Calculated properties

When NaMn2O4 [Pmma] is calculated with r²SCAN+U, the cell volume per atom is 12 A^3/atom.
When Ca6PbSn2 [P-3m1] is calculated with r2SCAN, the total magnetic moment per atom is 0.0 μ_B/atom.